Simulation summary

crystal, case, functional, remark, result
first intermediate in the aqueous cleavage of the Ti-O bond of Ti(OH)3-OTi(OH)3 (a cluster model of TiO2) by HO2⁻ (keeping its O-O bond), "3 further explicit waters, etchant at 1 mol/L, a path on which the metal first binds the new group; at this point: with the bond whole and a new group other than water on the metal", B3LYP-D4/C-PCM, -, d(Ti–O) for the bond to the leaving group 1.919 Å
gaseous TiOCl2, name: dichlorooxotitanium, ωB97X-D3(BJ), -, R_Ti–O 1.576 Å; centre-to-ligand Ti–Cl distance 2.220 Å; θ(Cl–Ti–Cl) 128 °; Cl–Ti–O valence angle 116 °
the second intermediate in the aqueous cleavage of the Ti-O bond of Ti(OH)3-OSi(OH)3 (a cluster model of a silicate of Ti) by H3PO4, "3 further explicit waters, etchant at 1 mol/L, a path on which the metal first binds the new group; at this point: with the bond whole and a new group other than water on the metal", B3LYP-D4/C-PCM, -, d(Ti–O) for the bond to the leaving group 2.279 Å
gaseous TiOF⁻, "triplet, anion of: fluorooxotitanium", ωB97X-D3(BJ), a ground state's spin is unsure, R_Ti–O 1.660 Å; R_Ti–F 1.900 Å; F–Ti–O valence angle 126 °
intermediate minimum on the reaction profile for Ti–O scission by the F⁻ anion in the water-solvated TiO2 model cluster Ti(OH)3-OTi(OH)3, "3 further explicit waters, etchant at 1 mol/L, a path on which the metal first binds the new group; at this point: with the bond whole and a new group other than water on the metal", B3LYP-D4/C-PCM, -, d(Ti–O) for the bond to the leaving group 1.775 Å; new Ti–F bond length 1.852 Å; angle between the newly bound group and the leaving group at the reaction center 99 °
second intermediate in the aqueous cleavage of the Ti-O bond of Ti(OH)3-OSi(OH)3 (a cluster model of a silicate of Ti) by HCl, "3 further explicit waters, etchant at 1 mol/L, its parts already together, a path on which the metal first binds the new group; at this point: with the bond whole and a new group other than water on the metal", B3LYP-D4/C-PCM, -, d(Ti–O) for the bond to the leaving group 2.120 Å; new Ti–Cl bond length 2.376 Å; angle between the newly bound group and the leaving group at the reaction center 157 °
reaction intermediate for cleavage of the Ti–O bond in Ti(OH)3-OTi(OH)3 (TiO2 cluster model) by HBr in aqueous solution, "3 further explicit waters, etchant at 1 mol/L, its parts already together, a path on which the metal first binds the new group; at this point: with the bond whole and a new group other than water on the metal", B3LYP-D4/C-PCM, -, d(Ti–O) for the bond to the leaving group 2.047 Å; new Ti–Br bond length 2.596 Å; angle between the newly bound group and the leaving group at the reaction center 152 °
TS3 structure on the Ti–O cleavage pathway of TiF3-OTi(OH)3 (a molecular model of TiO2) reacting with HCl in water, "3 further explicit waters, etchant at 1 mol/L, its parts already together, a path on which the metal first binds the new group; at this point: Ti-O breaks", B3LYP-D4/C-PCM, -, d(Ti–O) for the bond to the leaving group 3.210 Å; magnitude of the imaginary vibrational frequency 70 cm⁻¹
TS3 structure on the Ti–O cleavage pathway of Ti(OH)3-OTi(OH)3 (a molecular model of TiO2) reacting with HCl in water, "3 further explicit waters, etchant at 1 mol/L, its parts already together, a path on which the metal first binds the new group; at this point: Ti-O breaks", B3LYP-D4/C-PCM, -, d(Ti–O) for the bond to the leaving group 2.877 Å; magnitude of the imaginary vibrational frequency 77 cm⁻¹
second intermediate in the aqueous cleavage of the Ti-O bond of Ti(OH)3-OSi(OH)3 (a cluster model of a silicate of Ti) by F⁻, "3 further explicit waters, etchant at 1 mol/L, a path on which the metal first binds the new group; at this point: with the bond whole and a new group other than water on the metal", B3LYP-D4/C-PCM, -, d(Ti–O) for the bond to the leaving group 2.263 Å; new Ti–F bond length 1.863 Å; angle between the newly bound group and the leaving group at the reaction center 165 °
first intermediate in the aqueous cleavage of the Ti-O bond of Ti(OH)3-OTi(OH)3 (a cluster model of TiO2) by two HF, "3 further explicit waters, etchant at 1 mol/L, its parts already together, a path on which the metal first binds the new group; at this point: with the bond whole and a new group other than water on the metal", B3LYP-D4/C-PCM, -, d(Ti–O) for the bond to the leaving group 1.832 Å; new Ti–F bond length 2.323 Å; angle between the newly bound group and the leaving group at the reaction center 79 °
gaseous TiOBr⁺, "singlet, cation of: bromooxotitanium", ωB97X-D3(BJ), -, R_Ti–O 1.544 Å; R_Ti–Br 2.271 Å; Br–Ti–O valence angle 110 °
third transition state in the aqueous cleavage of the Ti-O bond of Ti(OH)3-OSi(OH)3 (a cluster model of a silicate of Ti) by HF2⁻, "3 further explicit waters, etchant at 1 mol/L, a path on which the metal first binds the new group; at this point: 2 H transfers", B3LYP-D4/C-PCM, -, d(Ti–O) for the bond to the leaving group 2.101 Å; magnitude of the imaginary vibrational frequency 658 cm⁻¹
second intermediate in the aqueous cleavage of the Ti-O bond of Ti(OH)3-OTi(OH)3 (a cluster model of TiO2) by two HF, "3 further explicit waters, etchant at 1 mol/L, its parts already together, a path on which the metal first binds the new group; at this point: with the bond whole and a new group other than water on the metal", B3LYP-D4/C-PCM, -, d(Ti–O) for the bond to the leaving group 1.790 Å; new Ti–F bond length 1.825 Å; angle between the newly bound group and the leaving group at the reaction center 122 °
Ti(OH)3–OSi(OH)3 in an aqueous environment, before the bond indicated by the dash is attacked, B3LYP-D4/C-PCM, -, d(Ti–O) for the bond to the leaving group 1.827 Å
gaseous Ti(OH), name: hydroxotitanium, ωB97X-D3(BJ), a ground state's spin is unsure, R_Ti–O 1.845 Å